- LaMg2AuGe in I4mm: r2SCAN meta-GGA ħω_p (intraband, unscreened) 3.38 eV, minimum unscreened ħω_p over polarizations 1.61 eV, lowest plasmon energy ħω_pl 11.67 eV, −ε′/ε″ (633 nm) 0.19, solar absorptivity of the opaque material 44 %, daylight transmission at 10 nm thickness 25 %
- Bi$_{2}$CuO$_{4}$ in I4cm: r²SCAN+U abs(m$_{spin}$) on Cu (SOC) 0.63 μB
- Sr$_{2}$BiO$_{4}$ in Pbam: r2SCAN meta-GGA elastic stiffness C11 181 GPa, elastic stiffness C12 68.9 GPa, elastic stiffness C13 59.1 GPa, elastic stiffness C22 128 GPa, elastic stiffness C23 74.5 GPa, elastic stiffness C33 191 GPa
- Zr6MoAu in I4/mmm: r2SCAN meta-GGA d$_{NN}$(Zr–Au) 2.91 Å, d$_{NN}$(Zr–Mo) 2.91 Å, Zr–Zr nearest-neighbor distance 3.09 Å
- Sc$_{3}$Pd$_{2}$Ga in P4/mmm: r2SCAN meta-GGA EFG V$_{zz}$ (Ga) -3.20 ×10²¹ V/m², EFG asymmetry (Ga) 0.00, Ga NQCC (absolute value) 13.3 MHz, max. NQR freq. (Ga) 6.63 MHz
- ZnFeNpO$_{6}$ in P-31c: r²SCAN+U shifted to the HSE06 gap calculated absorption onset relative to the band gap 0.02 eV, absorption threshold for vertical transitions at α = 10 μm⁻¹ 3.29 eV, absorption coefficient at 589 nm from direct transitions 0.00 per μm, ideal solar cell efficiency for a 0.5 μm thick absorber with direct absorption only 11.1 %
- scheelite ErVO$_{4}$: r2SCAN meta-GGA E(VB) − E(VB−1) 0.00 eV
- Ca$_{5}$Au$_{2}$Sn in I4/mcm: r2SCAN meta-GGA elastic stiffness C11 66.0 GPa, elastic stiffness C12 30.5 GPa, elastic stiffness C13 30.8 GPa, elastic stiffness C33 44.2 GPa, elastic stiffness C44 23.6 GPa, elastic stiffness C66 27.1 GPa
- Sr$_{3}$Ca$_{3}$As$_{4}$P$_{2}$ in P-62m: r²SCAN+rVV10 volume per atom 28 Å³/atom
- Bi$_{4}$VTe$_{7}$ in P-3m1: r²SCAN+rVV10 avg. Bader vol. (Bi) 26.9 Å3, avg. Bader vol. (V) 14.4 Å3, avg. Bader vol. (Te) 39.1 Å3
- Pb5Cu2Cl12 in C2/m: r²SCAN+rVV10 ΔH$_{f}$ -1.2 eV per atom
- Ac5Os2O12 in C2/m: r2SCAN meta-GGA net magnetization 0.0 μ_B/atom